We ran PBE+D3(BJ) on CuPt-ordered In2AsSb and found that its formation energy per atom is -0.08 eV per atom.
When stannite Cu2HgSnSe4 (space group I-42m) is calculated with PBE+rVV10L (remark: doubtful: it includes the strain energy of another functional's geometry), the formation energy per atom is -0.25 eV per atom.
We ran DFT (PBE) on TiWO4 (space group Cmmm) and found that its formation energy per atom is -2.40 eV per atom.
We ran DFT (PBE) on BeHg2 (space group Amm2) and found that its formation energy per atom is 0.32 eV per atom.
We ran r2SCAN meta-GGA on TiTaSi2 (space group No. 187) (remark: doubtful: it includes the strain energy of another functional's geometry) and found that its formation energy per atom is -0.35 eV per atom.
When 14H-SiC (space group P3m1) is calculated with PET-OMat-S (machine-learned potential), the formation energy per atom is -0.26 eV per atom. Measurements on SiC (phase not stated) find a formation enthalpy of -65.3 kJ/mol (298 K).
When Au4SrP2 (space group No. 166) is calculated with DFT-LDA, the formation energy per atom is -0.31 eV per atom.
We ran r2SCAN+rVV10 on C40 NbSi2 (space group P6422) (remark: doubtful: it includes the strain energy of another functional's geometry) and found that its formation energy per atom is -0.55 eV per atom. Experiment gives it a formation enthalpy of -32.1 kcal/mol (298 K).